Computed values

When Pb4SnTeS4 in R3m is calculated with r2SCAN + SOC, the valence-band spin splitting is 22 meV, the valence-band spin-splitting constant is 1.6 eV Å, the conduction-band spin splitting is 24 meV and the conduction-band spin-splitting constant α is 1.8 eV Å. We ran r2SCAN shifted to the HSE06 gap on sodium trifluoroberyllate in C2/c and found that its static index of refraction (electronic only) is 1.33, its electronic dielectric constant is 1.77, its real refractive index (589 nm) is 1.34, its optical birefringence (λ → ∞) is 0.002, its double refraction for 589 nm light is 0.002 and its Abbe no. is 140. When MnAu6Sn in P4/mmm is calculated with r2SCAN, the d_NN(Au–Au) is 2.87 angstrom, the Mn–Au nearest-neighbor distance is 2.87 angstrom and the Au–Sn nearest-neighbor distance is 2.92 angstrom. We ran r2SCAN+rVV10 on ordered Ta0.5Nb0.5S2 in P-6m2 and found that its lightness (L*) is 60, its a* is 1, its b* (CIELAB color) is -5 and its chroma C* is 5. We ran r2SCAN+U on K2TlNp2O7 in P-1 and found that its atomic volume is 17.0 A^3/atom. We ran r2SCAN+rVV10 on C18H20Au2N8 in P-1 and found that its elastic shear modulus is 6.9 GPa, its elastic modulus is 18.2 GPa, its Poisson's ratio ν is 0.32, its density ρ is 2.63 g/cm^3, its B is 14.2 GPa and its elastic anisotropy index Aᵁ is 6.9. We ran r2SCAN on BaZn5 in Pnma and found that its d_NN(Zn–Zn) is 2.55 angstrom and its Ba–Zn nearest-neighbor distance is 3.36 angstrom. When Rh2ZnAl in P4/mmm is calculated with r2SCAN, the plasma frequency ω_p is 5.96 eV, the Fermi-surface rms average of v_F is 8.26 ×10⁵ m/s, the product of electrical resistivity ρ and carrier mean free path λ is 11.9 ×10⁻¹⁶ Ω m², the lowest Drude plasma frequency is 5.46 eV, the maximum plasma energy ħω_p is 6.20 eV and the product of bulk resistivity and mean free path (ρ_0λ) along the optimal axis is 11.1 ×10⁻¹⁶ Ω m². We ran r2SCAN+rVV10 on Cs2BaInBi2 in Pmc2_1 and found that its mean Cs Bader volume is 39.9 Å^3, its mean Ba Bader volume is 31.1 Å^3, its mean In Bader volume is 33.4 Å^3 and its mean Bi Bader volume is 53.5 Å^3. We ran r2SCAN on Ti2FePdSb2 in I-42d and found that its electric field gradient (EFG) V_zz at antimony nuclei is -4.29 ×10²¹ V/m², its quadrupole asymmetry parameter for antimony is 0.91, its magnitude of e²qQ/h at the Sb site is 56.4 MHz and its highest ν_NQR(Sb) is 15.1 MHz. When Y4SbSe3 in I4/mmm is calculated with r2SCAN+rVV10, the Se 4p-band center vs. E_F (occupied states) is -5.15 eV. We ran r2SCAN on LaNi4Cu in P-6m2 and found that its atomic volume is 14.2 A^3/atom. When ScTiP2 in R-3m is calculated with r2SCAN, the lightness (L*) is 71, the a* is 2, the b* (CIELAB color) is 0.00 and the chroma C* is 2. When CaIn2Cl6 in C2/c is calculated with r2SCAN+rVV10, the energy above the hull (EAH) is 61 meV atom⁻¹, the atomisation energy per atom is 3.46 eV atom⁻¹ and the density ρ is 2.76 g/cm^3. When Hf2Ni2P3 in C2/m is calculated with r2SCAN, the PDOS(E_F) of hafnium 5d orbitals per eV per atom of Hf is 0.39, the PDOS(E_F) of nickel 3d orbitals per eV per atom of Ni is 0.49 and the PDOS(E_F) of phosphorus 3p orbitals per eV per atom of P is 0.23. We ran r2SCAN on the Mössbauer signal from 99Ru nuclei in AgRuF6 in F-43m and found that its isomeric shift of ruthenium referred to Ru metal is 0.09 mm/s, its e²qQ for Ru is -0.01 mm/s, its electric field gradient (EFG) V_zz at ruthenium nuclei is -0.094 ×10²¹ V/m² and its quadrupole asymmetry parameter for ruthenium is 0.00. When C4H9FeN2O2S in C2/m is calculated with r2SCAN+rVV10, the occupation n_2p per C atom is 3.0, the occupied C 2p band center relative to the valence band maximum is -4.74 eV, the occupation n_2p per O atom is 3.9, the occupied O 2p band center relative to the valence band maximum is -6.05 eV, the occupation n_3p per S atom is 4.2 and the occupied S 3p band center relative to the valence band maximum is -2.98 eV. We ran HSE06 on K4Sr(CN2)3 in Im-3m and found that its calculated bandgap is 4.75 eV. We ran r2SCAN+rVV10 shifted to the HSE06 gap on RbKTl2Te2 in P-3m1 and found that its real part of the refractive index at 589 nm with the electric field perpendicular to c is 3.64 and its refractive index n_c at 589 nm is 3.80. We ran r2SCAN on Ca3Cu2Ge2 in Pbcm and found that its D(E_F) is 0.086 per eV per atom. We ran r2SCAN on La2Fe3IrGe4 in P-4m2 and found that its maximum local spin magnetic moment μ_spin within a sphere is 2.88 Bohr magnetons. When sodium metathioborate in R-3c is calculated with r2SCAN shifted to the HSE06 gap, the static index of refraction (electronic only) is 2.04, the electronic dielectric constant is 4.15, the real refractive index (589 nm) is 2.13, the optical birefringence (λ → ∞) is 0.375, the double refraction for 589 nm light is 0.440 and the Abbe no. is 15. We ran r2SCAN on AuRu(SO4)2 in P-1 and found that its C24 is -2.9 GPa, its C25 is 12.7 GPa, its C26 is -26.7 GPa, its C34 is -18.8 GPa, its C35 is 40.5 GPa and its C36 is -24.5 GPa. When HgSb2Se2Cl2 in C2/m is calculated with r2SCAN + SOC, the r²SCAN bandgap including SOC is 0.85 eV.